Calculated properties

* monoclinic GeTaWS₇ (Pm, monoclinic): r2SCAN+rVV10 V/N 20.8 Å3/atom
* monoclinic BaMn₃Se₄ (Cm, monoclinic): r2SCAN V/N 27.1 Å3/atom
* trigonal In₈C (P3̄m1, trigonal): r2SCAN V/N 24.6 Å3/atom
* orthorhombic YFe₂AlC (Cmcm, orthorhombic): r2SCAN V/N 14.3 Å3/atom
* tetragonal Ta₁₂O₁₁ (I4/mmm, tetragonal): r2SCAN V/N 12.8 Å3/atom
* triclinic MgWO₃ (P1̄, triclinic): r2SCAN V/N 10.7 Å3/atom
* trigonal Hg₂InSbTe₂ (P3m1, trigonal): r2SCAN+rVV10 V/N 35.2 Å3/atom
* orthorhombic LaCu₃O₂(CO₃) (Pcca, orthorhombic): r2SCAN+rVV10 V/N 13.3 Å3/atom
* monoclinic Y₂TiO₇ (C2/m, monoclinic): r2SCAN+rVV10 V/N 13.3 Å3/atom
* orthorhombic WRh (Pmma, orthorhombic), without spin polarization: r2SCAN V/N 14.6 Å3/atom
* monoclinic Pd₄P (Pm, monoclinic): r2SCAN V/N 14.8 Å3/atom
* triclinic Zn₃Sn₃P₄ (P1, triclinic): r2SCAN+rVV10 V/N 23.4 Å3/atom
* Zr3Se5 (Fddd): r2SCAN+rVV10 V/N 23.9 Å3/atom
* hexagonal SrBeGe (P6₃/mmc, hexagonal): r2SCAN V/N 22.0 Å3/atom
* monoclinic FePdSnGeS₄ (P2₁/c, monoclinic): r2SCAN+rVV10 V/N 17.7 Å3/atom
* K5Ag6TbCu2F32 (P2): HSE06 V/N 16.8 Å3/atom